Calculated properties

r²SCAN run on silicon carbide [P63mc], C-site O at the C-core 30° partial (Shockley type, basal plane), 4H polytype, Burgers vector 1/3⟨1-100⟩, line along ⟨11-20⟩, glide plane (0001), core structure: glide set, with its core atoms paired along the line, one defect per 12.3 Å of line (remark: not checked against measurements) finished: (+1/0) transition level above the bulk valence band maximum for the defect at the dislocation core = 0.97 eV, Fermi level above the bulk VBM at which the defect in the bulk changes between charge states +2 and +1 = 1.70 eV, Fermi level above the bulk VBM at which the defect in the bulk changes between charge states +1 and 0 = 1.97 eV
rev-vdW-DF2//r²SCAN+rVV10 run on bare TiSi2(001) in the C54 phase, reaction RuCpEt(CO)2 → C9H9O2Ru* + H* (by C-H scission; RuCpEt(CO)2 = dicarbonyl(cyclopentadienyl)(ethyl)ruthenium), 1.57 nm² cell (remark: not checked against measurements; the product is barely a minimum; the slab has a lower form) finished: ΔE, separated reactants → adsorbed products = -1.84 eV
r²SCAN+rVV10//rev-vdW-DF2 run on CH2C(CH)CH2* → CH2C(CH)CH* + H* on Ru/Si-terminated RuSi(110) with the CsCl structure (remark: not checked against measurements) finished: ΔE of reaction with adsorbates at infinite separation = 0.41 eV
r²SCAN+rVV10//rev-vdW-DF2 run on SiCl3CH3* fragmentation step giving CH3* + SiCl3* on an Ni(111) slab (remark: not checked against measurements) finished: ΔE of reaction with adsorbates at infinite separation = -0.77 eV
ωB97M-V//ωB97X-D3(BJ) run on Si(OCH3)4 + Si2H6 → SiH(OCH3)3 + CH3OSiH2SiH3 (gas-phase ligand exchange) (remark: not checked against measurements) finished: enthalpy of reaction at 298 K = 43.0 kJ/mol, Δ_rG(100 °C, 1 bar) = 30.0 kJ/mol, Δ_rG(200 °C, 1 bar) = 26.7 kJ/mol, Δ_rG(300 °C, 1 bar) = 23.5 kJ/mol, Δ_rG(400 °C, 1 bar) = 20.2 kJ/mol
PBE0-D3(BJ) on r²SCAN+rVV10 geometries run on Al2SiO5 (amorphous), reaction Si-O + H2O → Si-OH + H-O of one molecule with one Si-O bond, at one 1.61 Å bond picked as typical, with the attacked Si bonded to 4 O, and the leaving O to 2 Si at an angle of 144° to the bond (remark: not checked against measurements; a learned potential made the glass; other bonds change too; the search is unsure in glasses with a metal) finished: E(pre-reaction complex) − E(empty glass) − E(free molecule) = -1.32 eV
optB88-vdW//rev-vdW-DF2 run on reaction step from AlH3Cl* and MoCl3* to MoHCl3* and AlH2Cl* on the Mo(110) facet (remark: this method puts whole depositions too far uphill; a bond is so stretched that an adsorbate may be little more than its pieces) finished: ΔE of reaction with adsorbates at infinite separation = -1.03 eV
PBEsol ΔSCF on r²SCAN+rVV10 geometries run on clean Cu(111) surface, surface Cu atom (bonded to 9 Cu, and to N of the adsorbate; 0.2 Å above the adsorbate-free surface's top heavy atom; one of 2 alike) beside intact adsorbed SiMe2(NMe2)2, coverage 1.14 per nm² (remark: its lab check passed, but had no case like this) finished: binding energy E_b of the copper 2p3/2 level with respect to the Fermi energy after calibration to one experimental line = 932.44 eV, Cu 2p3/2 CLS relative to the substrate component = -0.37 eV
optB88-vdW//rev-vdW-DF2 run on CH3CH2I adsorbed on Rh(111) (remark: the same calculation in rev-vdW-DF2 missed its lab check) finished: adsorption energy (negative values indicate binding) = -1.32 eV, formation energy w.r.t. CH4(g) + HI(g) + H2(g) = -0.12 eV
r²SCAN run on α-Al2O3 [R-3c], interstitial Ni finished: nearest-neighbour Ni–O distance, charge state +4 = 1.85 Å, nearest-neighbour Ni–O distance, charge state +3 = 1.85 Å, nearest-neighbour Ni–O distance, charge state +1 = 2.00 Å, nearest-neighbour Ni–O distance, charge state -2 = 1.97 Å
HSE06 (partly with r²SCAN force constants) + T-matrix and Boltzmann transport run on beta-gallium oxide, tin substitutional on gallium, octahedral Ga site, charge +1, no free-carrier scattering, 1e20 defects/cm³, axes b < c < a (remark: the same calculation in r2SCAN missed its lab check on dopants that give free carriers; the defect's scattering is probably a little low) finished: lattice contribution to the thermal conductivity parallel to a at room temperature = 11.7 W m⁻¹ K⁻¹, b-axis lattice thermal conductivity κ_lat at room temperature = 18.8 W m⁻¹ K⁻¹, lattice thermal conductivity κ_L along c* at room temperature = 15.8 W m⁻¹ K⁻¹
r²SCAN run on monoclinic hafnium oxide, tungsten substitutional on hafnium paired with a hydrogen interstitial defect, in its lowest form at each charge (remark: the supercell may bias an open shell's anisotropy; not checked against measurements) finished: lowest eigenvalue of the elastic dipole tensor in charge state +1, with the Fermi level at the VBM (positive for lattice expansion) = -4.0 eV, second-largest principal value of the elastic dipole tensor P_ij at q = +1 with the Fermi level at the valence band edge (positive sign for expansion) = -2.1 eV, largest principal elastic dipole component, q = +1, Fermi level referenced to and set at the VBM (positive sign for lattice dilation) = 1.1 eV